Computed values

Y2Ni2Ga(0 1 0) surface (Immm), slab thickness = 10.6 Å | hybrid DFT (HSE06) | density of states N(E) averaged over approximately E_F ± 0.2 eV: 0.588 states/eV per atom
ScTiCo2(1 1 0) surface (Fm-3m), slab thickness = 8.5 Å | DFT-PBEsol | magnetic moment per atom: 0.0 μB/atom
BaAu2Sn (R-3m) | DFT (r2SCAN) | a-axis length: 4.785 Å | c lattice constant: 16.91 Å | calculated density: 9.656 g/cc | mean nearest-neighbour distance: 3.008 Å | minimum atomic pair distance r_min: 2.850 Å
theta-tantalum nitride (P-6m2), Cl on the N site (Cl_N), on 1 of 18 sublattice sites | HISS | density of states N(E) averaged over approximately E_F ± 0.4 eV: 0.110 states/eV per atom
Ti4AuSiN2 (P-6m2), In substituting for Si, 1 in 4 | DFT-PBEsol | density of states N(E) averaged over approximately E_F ± 0.4 eV: 0.477 states/eV per atom
Ag6TeO6 (R-3) | DFT (r2SCAN) | a-axis length: 10.26 Å | c lattice constant: 6.114 Å
In5N2As2Sb (Cm) | hybrid DFT (HSE06) | density of states N(E) averaged over approximately E_F ± 0.2 eV: 0.057 states/eV per atom
Ca2NiCu(11-20) surface (R3m), slab thickness = 8.1 Å | mBEEF | density of states N(E) averaged over approximately E_F ± 0.2 eV: 0.691 states/eV per atom
ZrTi2NiSi4 (Pm), vanadium on the Zr site, on 1 of 4 sublattice sites | PET-OMat-S (machine-learned potential) | substitutional energy: 1.2 eV
ScHfZn2, slab model of the (110) surface, ca. 9 Å thick | BEEF-vdW | density of states N(E) averaged over approximately E_F ± 0.2 eV: 0.997 states/eV per atom
La2AgCu3As4 (P-4m2), neutral O interstitial (O_i), simulation box of 30 atoms | DFT-PBEsol | density of states N(E) averaged over approximately E_F ± 0.4 eV: 0.233 states/eV per atom
Ti5Si4 (P4_12_12), Sb on the Si site (Sb_Si) (site 2 of 2), on 1 of 16 sublattice sites | DFT (r2SCAN) | substitutional energy: 0.9 eV